Calculated properties

ordered W0.5Mo0.5O3 [P4mm]; DFT (PBEsol); E_rel (reference: P4/nmm ordering, 100% unlike pairs): -1.806 meV atom⁻¹